formula  space group  method  unit-cell edge length a [Å]  c-axis length [Å]  mass density [g/cm^3]  mean NN distance [Å]
WTi4C5  R-3m, No. 166  DFT-PBE  3.065  37.72  7.068  2.164